Computed values

LaIr2GeSi (I4mm) was studied in r²SCAN, where its lattice constant a equals 4.159 Å, its lattice constant c equals 10.51 Å, its density equals 11.41 g/cm³, its mean distance to the nearest neighbour equals 2.575 Å and its shortest distance between two atoms equals 2.387 Å.
Zn_In (site 1 of 3) in In₆Rh (P4/mmm) (dopant: Zn, 4.17%) was studied in r²SCAN, where its density of states within about 0.4 eV of the Fermi level equals 0.409 states/eV per atom.